First-principles data

## LaNi₂B₂ (space group I4/mmm)
DFT-r2SCAN results
atomic volume: 13.5 Å³/atom

## Mg₂BiN (space group Cmcm), V_N[0], at the N-rich extreme
DFT-r2SCAN results
defect formation energy: 2.58 eV

## BeAu₂SiSe₄ (space group I4̄)
r2SCAN+rVV10 results
atomic volume: 21.7 Å³/atom

## TiVN(001) slab (space group P4/nmm), slab: large
RPBE results
fluorine adsorption energy calculated with the RPBE functional: -0.988 eV

## MnNiAl₂ (space group P4/mmm), V_Mn[0]
r2SCAN with the RPA's correction results
formation energy of a neutral Mn vacancy including the random phase approximation correction: 0.93 eV

## Pb4GeTe5 (space group R-3m)
DFT-r2SCAN results
energy of the lowest opposite-spin conduction state above the conduction band minimum: 0.00 eV
energy separation to the next conduction band at the CBM: 0.30 eV
minimum splitting between the top two valence bands near the VBM: 0.16 eV
smallest principal effective mass of holes: 0.14 m0
largest principal effective mass of holes: 0.66 m0
depth of the highest opposite-spin valence state below the valence band maximum: 0.00 eV

## Nd₆InSi₂ (space group Immm)
DFT-r2SCAN results
mass per unit volume: 6.49 g/cm^3
formation energy with respect to competing phases: -3 meV atom⁻¹
density of states at the Fermi energy: 0.69 per eV per atom

## Ta₅Ru₆Rh(112) slab (space group Immm)
DFT-r2SCAN results
surface energy: 2.68 J/m2

## zinc-blende BePo (space group F4̄3m)
derived from r2SCAN, and from the RPA on the lowest face (on RPBE's orbitals, with r2SCAN's relaxation) results
Griffith critical stress intensity factor from the random-phase approximation: 0.286 MPa √m

## Pt₂Ge₅(201̄) slab (space group C2/c)
DFT (LDA) results
work function φ: 4.70 eV

## ordered MgTe₀.₇₅S₀.₂₅ (space group Pmm2)
DFT-HSE06 results
computed bandgap energy: 2.64 eV

## Zr2TcIn (space group P4/mmm), (001) surface
RPBE results
non-dissociative N₂ adsorption energy with the RPBE functional: -1.68 eV

## scheelite-type BaWO4 (space group I41/a)
DFT-HSE06 results
Nv*K* (electrons, HSE06): 2.1
smallest principal electron effective mass (HSE06): 1.72 m0
HSE06 electron effective mass along the heaviest direction: 6.58 m0
smallest HSE06-calculated vertical energy difference between the electron band and the next band near the CB edge: 0.00 eV
assured electron complexity factor (HSE06): 2
assured DOS mass md* for electrons from HSE06: 3.07 m0

## Mg₂HfIr₃ (space group Cmmm)
DFT-r2SCAN results
G: 95 GPa
Young modulus: 242 GPa

## NiRh₃Zn₄(111) slab (space group P4/mmm), nonmagnetic calculation
DFT-r2SCAN results
surface energy: 2.04 J/m2

## Sr₇Bi₃O₂ (space group I4/mmm)
r2SCAN+rVV10 results
E_f: -1.72 eV per atom